First-principles data

CaY2Ir9 in R-3m was studied in DFT (r2SCAN), where its mean Bader atomic volume of calcium equals 12.3 Å3, its mean Bader atomic volume of yttrium equals 14.1 Å3 and its mean Bader atomic volume of iridium equals 18.9 Å3.
NbTe3 in P2_1/m was studied in r2SCAN+rVV10, where its per-atom electron population of the occupied Nb(4d) states equals 4.2, its occupied Nb 4d band centre relative to E_F equals -3.04 eV, its per-atom electron population of the occupied Te(5s) states equals 1.8, its occupied Te 5s band centre relative to E_F equals -11.85 eV, its per-atom electron population of the occupied Te(5p) states equals 4.1 and its occupied Te 5p band centre relative to E_F equals -3.57 eV.